NiO (space group No. 166), aluminum incorporated on the nickel sublattice (AlNi), 1 of 14 replaced / PBEsol+U (remark: doubtful: the moment doesn't fit the electron count, so bands are partly filled on this k-mesh) / net spin moment of the cell: 1.48 μB / largest spin moment on one atom: 1.612 μB
KYS2 (space group No. 166) / HSE06@PBE / calculated smallest direct gap: 4.177 eV
ZrN (space group P63/mmc), (10-10) surface, 11.0 Å film / DFT-PBEsol / surface energy: 2.39 J/m²
CoSi2, film, in (110) orientation,, thickness ≈ 8 Å, W substituted for the outermost Si / DFT-PBEsol / work function: 5.15 eV